First-principles data

MeOH adsorbed on Ir(111), with a quarter layer of O in fcc hollows (2×2) (coverage 0.98 per nm², intact) was studied in vdW-DF2, where its d_min(O_ads-Ir_surf) equals 2.38 Å.